At the HSE06 at r2SCAN's lattice level, carbon in an interstitial position (Cᵢ) in β-silicon nitride (charge +1, C1 symmetry) shows a smallest bond length r(C–N) at the defect centre of 1.361 angstrom.